AlB2N2P (I-4m2) | SevenNet-0 (machine-learned potential) (remark: doubtful: it relaxed to a cell whose proportions differ from the given one's by over 8%) | stiffness matrix element C44: 89.75 GPa | Voigt-Reuss-Hill Poisson ratio ν$_{VRH}$: 0.312 | Vickers hardness (empirical model): 12.59 GPa | polycrystalline P-wave velocity: 9.639 km s⁻¹ | polycrystalline shear wave velocity: 5.035 km s⁻¹ | Debye temperature from elastic wave velocities: 804.6 K
trigonal ordered Mg$_{0.5}$Cd$_{0.5}$Te (P3m1) | PET-OMAD-S (machine-learned potential) | stiffness matrix element C44: 10.48 GPa | Voigt-Reuss-Hill Poisson ratio ν$_{VRH}$: 0.355 | polycrystalline P-wave velocity: 3.343 km s⁻¹ | polycrystalline shear wave velocity: 1.584 km s⁻¹ | Debye temperature from elastic wave velocities: 164.1 K
RbLaS2 (No. 166) | PET-OMAD-S (machine-learned potential) | stiffness matrix element C44: 20.42 GPa | Voigt-Reuss-Hill Poisson ratio ν$_{VRH}$: 0.266 | polycrystalline P-wave velocity: 3.755 km s⁻¹ | polycrystalline shear wave velocity: 2.120 km s⁻¹ | Debye temperature from elastic wave velocities: 226.6 K
ZnIn2 (Fm-3m) | GGA-PBEsol | stiffness matrix element C44: 11.83 GPa | free-carrier plasma energy averaged over all directions: 8.633 eV | ⟨ρλ⟩ (orientational average): 8.953 10⁻¹⁶ Ω m² | Voigt-Reuss-Hill Poisson ratio ν$_{VRH}$: 0.377 | polycrystalline P-wave velocity: 3.077 km s⁻¹ | polycrystalline shear wave velocity: 1.367 km s⁻¹